Simulation summary

Within PBEsol on HSE06 geometries, a Ga–In defect pair (Ga_Si–In_Si) in silicon-I (charge -1, spin 1/2, about C3v symmetry, nucleus: Si with 3 Si at 2.34 to 2.35 Å and 1 Ga at 2.37 Å, 2.37 Å from the atom with the most spin, mean of 3 alike) is found to have a Voronoi atomic spin population ρ of 0.028 electrons.